Computed values

According to rev-vdW-DF2, bromine substituting for tellurium in kotulskite (palladium monotelluride) (1/24 substitution) (remark: doubtful) has a density of states within about 0.4 eV of the Fermi level of 0.465 states/eV per atom.
According to DFT-HSE06, Zr2TiMo3N6 (P312) has a density of states within about 0.4 eV of the Fermi level of 0.258 states/eV per atom.
At the optB88-vdW level, HfZr4TiN6 (P3m1) shows a density of states within about 0.4 eV of the Fermi level of 0.356 states/eV per atom.
According to r2SCAN+D3(BJ), the neutral magnesium vacancy in MgZr3C2 (P6_3/mmc) (supercell size: 36 atoms) has a density of states within about 0.4 eV of the Fermi level of 0.495 states/eV per atom.
According to DFT-PBEsol, HfTi3Zr4O4 (P3m1) has a density of states within about 0.4 eV of the Fermi level of 0.437 states/eV per atom, a shear modulus (Hill average) of 92.71 GPa, a Young's modulus (Hill average) of 237.2 GPa, an elastic constant C11 of 312.6 GPa, an elastic constant C12 of 91.25 GPa and an elastic constant C13 of 123.2 GPa.
According to DFT-r2SCAN, Co7Pd (P-6m2) has a density of states within about 0.4 eV of the Fermi level of 0.776 states/eV per atom, a spin polarisation near the Fermi level of -68.21 % and a largest spin moment on one atom of 1.965 μB.
According to DFT-r2SCAN, aluminum substituting for tin (site 2 of 4) in Au6CuInSn8 (P-3m1) (1/24 substitution) (remark: doubtful) has a density of states within about 0.4 eV of the Fermi level of 0.330 states/eV per atom.
At the DFT (LDA) level, Cu4Al (C2/m) shows a density of states within about 0.4 eV of the Fermi level of 0.312 states/eV per atom.
At the DFT-PBEsol level, a sheet of KOsOBr4 shows a density of states within about 0.4 eV of the Fermi level of 0.713 states/eV per atom.
According to AM05, CaF2-type platinum dialuminide has a density of states within about 0.4 eV of the Fermi level of 0.390 states/eV per atom.
At the optPBE-vdW level, the neutral ruthenium vacancy in HfRu2FeC (P4/mmm) (supercell size: 30 atoms) shows a density of states within about 0.4 eV of the Fermi level of 0.598 states/eV per atom, a net spin moment of the cell of 0.008 μB and a largest spin moment on one atom of 0.002 μB.
According to r2SCAN-L, TaW3Se6Te2 (P-6m2) has a density of states within about 0.4 eV of the Fermi level of 0.225 states/eV per atom.
According to DFT-PBEsol, a neutral tantalum-on-hafnium antisite in Hf3Zr3TaN8 (R-3m) (supercell size: 30 atoms) has a density of states within about 0.4 eV of the Fermi level of 0.304 states/eV per atom.
At the DFT-PBEsol level, Ge substituting for As in BaCu6As2 (P4/mmm) (12.5% Ge) shows a density of states within about 0.4 eV of the Fermi level of 0.318 states/eV per atom.
At the DFT-PBEsol level, Sc substituting for Hf (14-fold site) in Hf6BGe2 (P31m) (1 in 18) shows a density of states within about 0.4 eV of the Fermi level of 0.770 states/eV per atom.
At the v2-sregTM level, Y2Mn3FeGe4 (C222) shows a density of states within about 0.4 eV of the Fermi level of 0.479 states/eV per atom, a spin polarisation near the Fermi level of -12.92 % and a largest spin moment on one atom of 2.308 μB.
According to DFT-PBEsol, a neutral gold-on-silver antisite (next to 7 Ag, 2 Au and 2 Sn) in Au3Ag7Sn (P3m1) (supercell size: 33 atoms) has a density of states within about 0.4 eV of the Fermi level of 0.288 states/eV per atom.
According to DFT-r2SCAN, a neutral Ni vacancy in Sc4PdNi2Ag (R-3m) (32-atom cell) has a density of states within about 0.4 eV of the Fermi level of 0.700 states/eV per atom.
According to DFT-PBEsol, ruthenium substituting for rhodium in La5Rh2Au (Fmmm) (1/8 substitution) has a density of states within about 0.4 eV of the Fermi level of 1.071 states/eV per atom.
At the DFT-r2SCAN level, ZrNb4VIr2 (P-4m2) shows a density of states within about 0.4 eV of the Fermi level of 0.696 states/eV per atom and an energy of mixing from ZrNb5Ir2 and ZrV5Ir2 in the P-4m2 structure of 14.07 meV/atom.
According to WC, iridium substituting for aluminum in β-nickel monoaluminide (1/16 substitution) has a density of states within about 0.4 eV of the Fermi level of 0.447 states/eV per atom.
According to EV93, the neutral indium vacancy (site 3 of 3) in Ag2In (P-6m2) (supercell size: 48 atoms) (remark: doubtful) has a density of states within about 0.4 eV of the Fermi level of 0.251 states/eV per atom.
According to DFT-HSE06, GdNi7O12 (Im-3) has a density of states within about 0.4 eV of the Fermi level of 0.111 states/eV per atom, a spin polarisation near the Fermi level of 100 % and a largest spin moment on one atom of 6.986 μB.
At the DFT-r2SCAN level, tantalum substituting for titanium in Ti3AlC (Pm-3m) (1/24 substitution) shows a density of states within about 0.4 eV of the Fermi level of 0.660 states/eV per atom.